Calculated properties

- Zr3VIn2C2 (P3m1), (11-20) surface, 8.1 Å film: DFT (LDA) (remark: doubtful: it includes the strain energy of another functional's geometry) surface energy per unit area 2.18 J/m²
- Ga₂Zn₂Ca₂Sr (R3̄m, rhombohedral), (112̄0) surface plane, 11.2 Å film: PET-OMAD-S (machine-learned potential) surface energy per unit area 0.80 J/m²
- OsThSi₃ (I4mm, tetragonal), (100) surface plane, 8.4 Å film: SevenNet-l3i5 (machine-learned potential) surface energy per unit area 1.22 J/m²
- CsKS (P4/nmm), (100) surface, 7.6 Å film: PET-MAD-S 1.6+D3(BJ) (machine-learned potential) surface energy per unit area 0.40 J/m²
- CuAgCs₂Br₆ (I4/mmm, tetragonal), (100) surface plane, 11.1 Å film: SOGGA (remark: doubtful: it includes the strain energy of another functional's geometry) surface energy per unit area 0.14 J/m²
- FeLa (R3̄m, rhombohedral), (112̄0) surface plane, 3.9 Å film: DFT-HSE06 (remark: doubtful: it includes the strain energy of another functional's geometry) surface energy per unit area 0.89 J/m²
- CoCeGe₃ (I4mm, tetragonal), (100) surface plane, 10.6 Å film: optPBE-vdW (remark: doubtful: it includes the strain energy of another functional's geometry) surface energy per unit area 1.06 J/m²
- NiFe₂Mn (P3m1, trigonal), (112̄0) surface plane, 3.7 Å film: r2SCAN+rVV10 (remark: doubtful: the cells may differ in a second way, such as a distortion that only some of them made, so their differences needn't come from the stated change) surface energy per unit area 2.12 J/m²
- Sc4Rh3Cu (P4/mmm), (110) surface, 11.2 Å film: BEEF-vdW (remark: doubtful: it includes the strain energy of another functional's geometry) surface energy per unit area 1.50 J/m²
- Tl₂MgCl₄ (C2/m, monoclinic), (110) surface plane, 10.8 Å film: WC (remark: doubtful: it includes the strain energy of another functional's geometry) surface energy per unit area 0.16 J/m²
- AgSrBa₂ (Pnma, orthorhombic), (010) surface plane, 16.6 Å film: BLYP (remark: doubtful: it includes the strain energy of another functional's geometry) surface energy per unit area 0.46 J/m²
- CuCoRhIr (P3m1, trigonal), (112̄0) surface plane, 6.6 Å film: optB88-vdW (remark: doubtful: it includes the strain energy of another functional's geometry) surface energy per unit area 2.79 J/m²
- RhHfAs (Pnma, orthorhombic), (001) surface plane, 11.3 Å film: optB86b-vdW (remark: doubtful: it includes the strain energy of another functional's geometry) surface energy per unit area 2.30 J/m²
- BaRbBr₃ (Pmmn, orthorhombic), (100) surface plane, 7.3 Å film: vdW-DF3-opt2 (remark: doubtful: it includes the strain energy of another functional's geometry) surface energy per unit area 0.31 J/m²
- AlPtY₂ (P4/mmm, tetragonal), (110) surface plane, 5.0 Å film: DFT-PBEsol surface energy per unit area 1.28 J/m²
- Hf2NiAsP (P63/mmc), (10-10) surface, 13.0 Å film: DFT-HSE06 (remark: doubtful: it includes the strain energy of another functional's geometry) surface energy per unit area 2.01 J/m²
- VTiO₄ (Pmma, orthorhombic), (110) surface plane, 5.3 Å film: MACE-MPA-0 (machine-learned potential) surface energy per unit area 0.82 J/m²
- VCsSSe₂ (P1̄, triclinic), (100) surface plane, 10.9 Å film: SOGGA (remark: doubtful: it includes the strain energy of another functional's geometry) surface energy per unit area 0.27 J/m²
- Hg2Zn3S5 (Imm2), (100) surface, 7.8 Å film: HISS+SOC (remark: doubtful: it includes the strain energy of another functional's geometry) surface energy per unit area 0.36 J/m²
- Hf4ZrC2N3 (I4mm), (110) surface, 6.8 Å film: DFT-r2SCAN surface energy per unit area 1.65 J/m²
- InCuMg₂S₄ (I4̄2m, tetragonal), (100) surface plane, 8.4 Å film: DFT-HSE06 surface energy per unit area 1.15 J/m²
- OsSrO₃ (C2/m, monoclinic), (001) surface plane, 12.3 Å film: DFT-PBEsol surface energy per unit area 0.95 J/m²
- InPd₂Sb (P2₁/c, monoclinic), (100) surface plane, 7.9 Å film: DFT-PBEsol surface energy per unit area 1.25 J/m²
- LuNaSe₂ (R3̄m, rhombohedral), (112̄0) surface plane, 6.0 Å film: DFT-PBEsol surface energy per unit area 0.88 J/m²